Simulation summary

Q: What does hybrid DFT (HSE06) give for a vacancy on the oxygen sublattice (V_O) in C-type yttrium oxide (charge -1, spin 1/2, about C1 symmetry, nucleus: Y with 6 O at 2.25 to 2.34 Å, 3.85 Å from the atom with the most spin) (remark: hardly checked against measurements for such a metal; the orbital term is left out, and may be large; the isotropic part lacks core polarization)?
A: The A_iso(⁸⁹Y) is -11.6 MHz and the A_dip(⁸⁹Y) (A∥ = A_iso + 2A_dip) is -0.80 MHz.